DFT results

Q: What does ωB97M-V//ωB97X-D3(BJ) give for the gas-phase dissociation Mo(cod)(CO)⁺ → Mo(CO) + cod⁺ (cod: 1,5-cyclooctadiene) (remark: not checked against measurements; the double hybrid and the other functionals disagree)?
A: The dissociation energy at 0 K is 5.49 eV.